We ran PBEsol on the (110) surface of Ti4MoIr5 [P4/mmm] (4.0 Å film) and found that its E_vac − EF is 4.51 eV. We ran MACE-MPA-0 (machine-learned potential) on Si substituting for C (site 1 of 2) in C [R-3m] (1 in 64) (remark: doubtful: it includes the strain energy of another functional's geometry) and found that its substitution energy E_sub is 3.58 eV.